According to r2SCAN with spin–orbit coupling, AgScCl4 [C2/m] has a VB spin splitting of 0.00 meV, an α (VB spin splitting) of 0.00 eV Å, a conduction-band spin splitting of 0.00 meV and a coefficient α of the linear-in-k spin splitting in the conduction band of 0.00 eV Å. According to DFT (r2SCAN), trigonal CsNp(AsO4)2 [P-3] has an average electron effective mass of 6.50 m0.